{"formula": "amorphous SiO2 with 4.1 OH per nm²", "case": "band of the O-H stretch of hydrogen-bonded OH bonded to Si (the 2nd highest in wavenumber of 3 such; one mode per cell) at the reacting site after the step O-H* + SiMe3(NEt2) → O-SiMe2(NEt2)* + CH4, 1.5 nm² cell", "xc": "rev-vdW-DF2", "remark": "not checked against measurements; one small patch, and a learned potential made the glass; the product may have lower forms", "infrared intensity (per cell, field normal to the surface) [km/mol]": 0.0}